{"formula": "Hg2Cd2SeTeS2", "sg": "No. 8", "xc": "LDA", "remark": "doubtful: it includes the strain energy of another functional's geometry", "mixing energy relative to Cd2Hg2SeTe3 and Cd2Hg2SeS3 in the P3m1 structure [meV/atom]": 11.75}